First-principles data

hydrogen interstitial defect in amorphous In-Hf-Zn oxide of metal composition In:Hf:Zn = 3:1:2, 145-atom supercell, sample 4, EF at the CBM, referenced to ½H2 | DFT-r2SCAN (remark: a learned potential made the glass; the activation energy is too high, to judge by measurements on In-Ga-Zn oxides) | E_f + Em (lowest formation energy, long-range migration barrier), q = +1 0.33 eV
hydrogen interstitial defect in amorphous In-Ga-Zn oxide of metal composition In:Ga:Zn = 2:1:1, mean over samples, Fermi level at the conduction band minimum, against ½H2 | DFT-r2SCAN (remark: a learned potential made the glass; the activation energy is too high, to judge by measurements) | E_f + Em (lowest formation energy, long-range migration barrier), q = +1 -0.12 eV
hydrogen interstitial defect in amorphous In-Ga-Zn oxide of metal composition In:Ga:Zn = 1:3:6, 154-atom supercell, sample 1, EF at the CBM, referenced to ½H2 | HSE06 (relaxed in HSE06) (remark: a learned potential made the glass; the activation energy is too high, to judge by measurements) | E_f + Em (lowest formation energy, long-range migration barrier), q = +1 0.39 eV
H interstitial in amorphous In-Sn-O (In:Sn = 9:1), mean over samples, Fermi level at the conduction band minimum, against ½H2 | DFT-r2SCAN (remark: a learned potential made the glass; the activation energy is too high, to judge by measurements on In-Ga-Zn oxides) | E_f + Em (lowest formation energy, long-range migration barrier), q = +1 -0.46 eV
hydrogen interstitial defect in amorphous In-Sn-Zn oxide of metal composition In:Sn:Zn = 1:1:1, 150-atom supercell, sample 2, EF at the CBM, referenced to ½H2 | DFT-HSE06 (remark: a learned potential made the glass; the activation energy is too high, to judge by measurements on In-Ga-Zn oxides) | E_f + Em (lowest formation energy, long-range migration barrier), q = +1 -0.13 eV
H interstitial in amorphous Sn-Zn-O (Sn:Zn = 1:1), 155-atom supercell, sample 4, EF at the CBM, referenced to ½H2 | DFT-HSE06 (remark: a learned potential made the glass; the activation energy is too high, to judge by measurements on In-Ga-Zn oxides) | E_f + Em (lowest formation energy, long-range migration barrier), q = +1 -0.02 eV
H interstitial in amorphous In-Zn-O (In:Zn = 2:1), 168-atom supercell, sample 6, EF at the CBM, referenced to ½H2 | HISS (remark: a learned potential made the glass; the activation energy is too high, to judge by measurements; corrected for the glass's own relaxation) | E_f + Em (lowest formation energy, long-range migration barrier), q = +1 0.10 eV